| Crystal | Space group | Theory | Workfunction [eV] |
|---|---|---|---|
| AcSi₂(1 1 2) slab | I4₁/amd | r2SCAN meta-GGA | 3.44 |